DFT results

## TaPd5Be4 (P4/mmm), (105) surface, slab: large
learned potential, on a structure that it relaxed and DFT didn't results
machine-learning force field (MLFF) adsorption energy ΔE_ads of H at a geometry relaxed only with the MLFF: -0.82 eV
E_ads of CO (MLIP energy and geometry, no DFT relaxation): -1.82 eV
machine-learning force field (MLFF) ΔE_ads(H) − ΔE_ads(CO) after MLFF relaxation with no DFT refinement: 1.00 eV

## RbWCl6 (C2/c), (10-1) surface, slab: large
learned potential, on a structure that it relaxed and DFT didn't results
machine-learning force field (MLFF) adsorption energy ΔE_ads of H at a geometry relaxed only with the MLFF: 0.12 eV
machine-learning force field (MLFF) adsorption energy ΔE_ads of S at a geometry relaxed only with the MLFF: 1.18 eV
hydrogen adsorption energy minus sulfur adsorption energy from a machine-learning force field (MLFF), on an MLFF-optimised structure not optimised by DFT: -1.06 eV

## Ba3 Ga3 N5(100) surface (C2/c)
learned potential, on a structure that it relaxed and DFT didn't results
machine-learning force field (MLFF) adsorption energy ΔE_ads of H at a geometry relaxed only with the MLFF: -0.82 eV
E_ads of N2 (MLIP energy and geometry, no DFT relaxation): -0.20 eV
machine-learning force field (MLFF) ΔE_ads(H) − ΔE_ads(N2) after MLFF relaxation with no DFT refinement: -0.62 eV

## Ni5Zn2Sb (I4/mmm), (114) surface, slab: large
learned potential, on a structure that it relaxed and DFT didn't results
machine-learning force field (MLFF) adsorption energy ΔE_ads of H at a geometry relaxed only with the MLFF: -0.787 eV

## B1 ZrC(100) surface
learned potential, on a structure that it relaxed and DFT didn't results
machine-learning force field (MLFF) adsorption energy ΔE_ads of H at a geometry relaxed only with the MLFF: -0.67 eV
machine-learning force field (MLFF) adsorption energy ΔE_ads of Cl at a geometry relaxed only with the MLFF: -0.61 eV
hydrogen adsorption energy minus chlorine adsorption energy from a machine-learning force field (MLFF), on an MLFF-optimised structure not optimised by DFT: -0.06 eV

## K2Fe4O7 (P-31m), (0001) surface, slab: large
learned potential, on a structure that it relaxed and DFT didn't results
machine-learning force field (MLFF) adsorption energy ΔE_ads of H at a geometry relaxed only with the MLFF: -1.51 eV

## Pt2 Si1 Y1(110) surface (Pnma)
learned potential, on a structure that it relaxed and DFT didn't results
machine-learning force field (MLFF) adsorption energy ΔE_ads of H at a geometry relaxed only with the MLFF: -0.71 eV

## As2 Hg1 Sn1(001) surface (P-4m2)
learned potential, on a structure that it relaxed and DFT didn't results
machine-learning force field (MLFF) adsorption energy ΔE_ads of H at a geometry relaxed only with the MLFF: 1.06 eV
E_ads of CO (MLIP energy and geometry, no DFT relaxation): -0.13 eV
machine-learning force field (MLFF) ΔE_ads(H) − ΔE_ads(CO) after MLFF relaxation with no DFT refinement: 1.19 eV

## β-Cu2V2O7(11-1) surface (C2/c), slab: large
learned potential, on a structure that it relaxed and DFT didn't results
machine-learning force field (MLFF) adsorption energy ΔE_ads of H at a geometry relaxed only with the MLFF: -1.03 eV

## Ti4WC4N (R-3m), (10-110) surface, slab: large
learned potential, on a structure that it relaxed and DFT didn't results
machine-learning force field (MLFF) adsorption energy ΔE_ads of H at a geometry relaxed only with the MLFF: -0.10 eV

## YCo6P4 (P-6m2), (20-21) surface, slab: large
learned potential, on a structure that it relaxed and DFT didn't results
machine-learning force field (MLFF) adsorption energy ΔE_ads of H at a geometry relaxed only with the MLFF: -1.00 eV
machine-learning force field (MLFF) adsorption energy ΔE_ads of O at a geometry relaxed only with the MLFF: -0.98 eV
hydrogen adsorption energy minus oxygen adsorption energy from a machine-learning force field (MLFF), on an MLFF-optimised structure not optimised by DFT: -0.02 eV

## LaIr2O6 (P-31m), (10-11) surface, slab: large
learned potential, on a structure that it relaxed and DFT didn't results
machine-learning force field (MLFF) adsorption energy ΔE_ads of H at a geometry relaxed only with the MLFF: -1.39 eV

## Fe1 Ni1 Si1(210) surface (Pnma), slab: large
learned potential, on a structure that it relaxed and DFT didn't results
machine-learning force field (MLFF) adsorption energy ΔE_ads of H at a geometry relaxed only with the MLFF: -0.63 eV
E_ads of CH3 (MLIP energy and geometry, no DFT relaxation): 0.41 eV
machine-learning force field (MLFF) ΔE_ads(H) − ΔE_ads(CH3) after MLFF relaxation with no DFT refinement: -1.04 eV

## Ni2CoO4 spinel(100) surface (Fd-3m), slab: large
learned potential, on a structure that it relaxed and DFT didn't results
machine-learning force field (MLFF) adsorption energy ΔE_ads of H at a geometry relaxed only with the MLFF: -1.52 eV
machine-learning force field (MLFF) adsorption energy ΔE_ads of O at a geometry relaxed only with the MLFF: 2.58 eV
hydrogen adsorption energy minus oxygen adsorption energy from a machine-learning force field (MLFF), on an MLFF-optimised structure not optimised by DFT: -4.09 eV

## Co2 Sn1 Ti1(102) surface (P4/mmm), slab: large
learned potential, on a structure that it relaxed and DFT didn't results
machine-learning force field (MLFF) adsorption energy ΔE_ads of H at a geometry relaxed only with the MLFF: -0.94 eV
machine-learning force field (MLFF) adsorption energy ΔE_ads of N at a geometry relaxed only with the MLFF: -1.48 eV
hydrogen adsorption energy minus nitrogen adsorption energy from a machine-learning force field (MLFF), on an MLFF-optimised structure not optimised by DFT: 0.54 eV

## Fe4 Si4 Zr3(121) surface (Immm), slab: large
learned potential, on a structure that it relaxed and DFT didn't results
machine-learning force field (MLFF) adsorption energy ΔE_ads of H at a geometry relaxed only with the MLFF: -1.054 eV

## Nb3 Se2(001) surface (I4/mmm), slab: large
learned potential, on a structure that it relaxed and DFT didn't results
machine-learning force field (MLFF) adsorption energy ΔE_ads of H at a geometry relaxed only with the MLFF: 0.55 eV

## Ni3 Pt4 Ta1(114) surface (I4/mmm), slab: large
learned potential, on a structure that it relaxed and DFT didn't results
machine-learning force field (MLFF) adsorption energy ΔE_ads of H at a geometry relaxed only with the MLFF: -0.54 eV
machine-learning force field (MLFF) adsorption energy ΔE_ads of S at a geometry relaxed only with the MLFF: -2.16 eV
hydrogen adsorption energy minus sulfur adsorption energy from a machine-learning force field (MLFF), on an MLFF-optimised structure not optimised by DFT: 1.62 eV

## Ge1 Pt1 Sc1(101) surface (Pnma), slab: large
learned potential, on a structure that it relaxed and DFT didn't results
machine-learning force field (MLFF) adsorption energy ΔE_ads of H at a geometry relaxed only with the MLFF: -0.46 eV
E_ads of CH3 (MLIP energy and geometry, no DFT relaxation): 0.29 eV
machine-learning force field (MLFF) ΔE_ads(H) − ΔE_ads(CH3) after MLFF relaxation with no DFT refinement: -0.76 eV

## Cr1 Ni1 O4(011) surface (Cmcm), slab: large
learned potential, on a structure that it relaxed and DFT didn't results
machine-learning force field (MLFF) adsorption energy ΔE_ads of H at a geometry relaxed only with the MLFF: -0.95 eV
machine-learning force field (MLFF) adsorption energy ΔE_ads of S at a geometry relaxed only with the MLFF: 0.97 eV
hydrogen adsorption energy minus sulfur adsorption energy from a machine-learning force field (MLFF), on an MLFF-optimised structure not optimised by DFT: -1.93 eV

## Al1 Pt2 Sr2(20-1) surface (C2/c)
learned potential, on a structure that it relaxed and DFT didn't results
machine-learning force field (MLFF) adsorption energy ΔE_ads of H at a geometry relaxed only with the MLFF: -0.93 eV

## MnPt5 (Cmmm), (131) surface, slab: large
learned potential, on a structure that it relaxed and DFT didn't results
machine-learning force field (MLFF) adsorption energy ΔE_ads of H at a geometry relaxed only with the MLFF: -0.57 eV
E_ads of CH3 (MLIP energy and geometry, no DFT relaxation): 0.32 eV
machine-learning force field (MLFF) ΔE_ads(H) − ΔE_ads(CH3) after MLFF relaxation with no DFT refinement: -0.89 eV

## Cu8 Mn1(301) surface (I4/mmm), slab: large
learned potential, on a structure that it relaxed and DFT didn't results
machine-learning force field (MLFF) adsorption energy ΔE_ads of H at a geometry relaxed only with the MLFF: -0.28 eV
machine-learning force field (MLFF) adsorption energy ΔE_ads of N at a geometry relaxed only with the MLFF: 0.98 eV
hydrogen adsorption energy minus nitrogen adsorption energy from a machine-learning force field (MLFF), on an MLFF-optimised structure not optimised by DFT: -1.259 eV

## Ba7Ru4O15Br2 (R-3m), (0001) surface, slab: large
learned potential, on a structure that it relaxed and DFT didn't results
machine-learning force field (MLFF) adsorption energy ΔE_ads of H at a geometry relaxed only with the MLFF: -0.78 eV
E_ads of CH3 (MLIP energy and geometry, no DFT relaxation): 0.93 eV
machine-learning force field (MLFF) ΔE_ads(H) − ΔE_ads(CH3) after MLFF relaxation with no DFT refinement: -1.71 eV